Computed values

1. GaInLiNaS4 (P1): r2SCAN electron effective mass m* 0.37 m₀
2. PbS2Sn (Amm2), under biaxial strain of +2% in the (001) plane, other dimensions fixed: rVV10 electron effective mass m* 0.16 m₀
3. PoBiBr (P3m1), +2% uniaxial strain along [11-20]: r2SCAN+rVV10 electron effective mass m* 0.13 m₀
4. Ca2Pb4S3Se3 (P2/m): r2SCAN (remark: doubtful) electron effective mass m* 0.24 m₀
5. MnS (I-4m2): LDA (VWN) electron effective mass m* 2.36 m₀
6. Br3InK (R3): PBEsol electron effective mass m* 0.40 m₀
7. CaAt2 (calcium astatide) (P-3m1), under biaxial strain of +3% in the (0001) plane, other dimensions fixed: r2SCAN+D3(BJ) electron effective mass m* 0.23 m₀
8. MgGeIn2O5 (P3m1): HSE06 electron effective mass m* 0.27 m₀
9. AgOScSe (P4/nmm): r2SCAN electron effective mass m* 0.28 m₀
10. Cd5Mg2STe6 (Cm), uniaxial [010] strain of +1%: r2SCAN electron effective mass m* 0.14 m₀
11. CsAuF6 (cesium hexafluoroaurate) (R-3): LMBJ (remark: doubtful) electron effective mass m* 8.06 m₀
12. As2Ge2Mg2PSb (P1): r2SCAN electron effective mass m* 0.14 m₀
13. CO2 (carbon dioxide) (Pbcn): r2SCAN+D3(BJ) electron effective mass m* 0.71 m₀
14. AlGaN4Sc2 (Pm), at 10 GPa: SCAN+rVV10 electron effective mass m* 0.62 m₀
15. AgHgIS (Pmma), +1.6% equibiaxial strain in (001): HSE06 electron effective mass m* 0.26 m₀
16. cooperite (platinum(II) sulfide), +1.5% equibiaxial strain in (001): PBEsol electron effective mass m* 1.07 m₀